formula & case & method & WBI(Hg–O), ligand sulfuryl group & Hg-OH bond order (Wiberg) \\
\hline
aqueous [Hg(SO4)(OH)(H2O)2]⁻ & distorted seesaw, singlet, ligand bound by 1 sulfuryl O; ligand, in any protonation state: sulfate & ωB97M-V/SMD//B3LYP-D4 with no outer waters & 0.32 & 0.48 \\